1. substrate-free film of 6 cation layers cut parallel to (10-10) from a wurtzite-type ZnO crystal (P63mc), 2×1 slab model with a 34 Å² cross section, 2 HCl added to each of its two faces: LDA on r2SCAN+rVV10 geometries (remark: not checked against measurements; sensitive to the arrangement of H) magnitude of the difference between its faces' vacuum levels 0.00 eV
2. low-density a-InGaZnO4 model with ρ = 5.53 g·cm⁻³, O atom (neighbours Ga at 1.89 Å (which has 4 O), Ga at 1.90 Å (4 O), Ga at 1.97 Å (4 O); 3.83 Å from the defect) at an O vacancy (charge +2; the missing O was bonded to 2 In and 1 Ga; nearest metals In at 2.5 Å, Ga at 3.0 Å, In at 3.0 Å, Zn at 3.1 Å and In at 3.3 Å), 1 eV broadening, energies calibrated against the measured ZnO peak: r2SCAN with half a core hole (remark: such values missed their lab check; a learned potential made the glass) onset of the O K-edge absorption (where the cross-section reaches 0.25 Mb) 533.21 eV, centroid of the O K-edge absorption (over 528 to 548 eV) 538.91 eV, peak energy of the O K-edge absorption (1st of 2 peaks) 535.6 eV, peak energy of the O K-edge absorption (2nd of 2 peaks) 540.1 eV
3. the aqueous equilibrium [Ga(H2O)6]³⁺ + C2H2O2S²⁻ ⇌ [Ga(C2H2O2S)(H2O)4]⁺ + 2 H2O, ligand, in any protonation state: thioglycolate: ωB97M-V/SMD//B3LYP-D4 with 12 explicit outer waters (remark: this method missed its lab check; the method's mean absolute error on like measurements is 1.8 log units) log10 of the binding constant at 25 °C 14.4, standard Gibbs energy of reaction at 25 °C -82.3 kJ/mol
4. wz-GaN:Be,Ti with 8.33% Be and 8.33% Ti as percentages of all cation sites, zero external stress, random alloy modelled by one Ga40Be4Ti4N48 SQS: DFT (PBEsol) (remark: not checked against measurements) electromechanical coupling kt² 1.4 %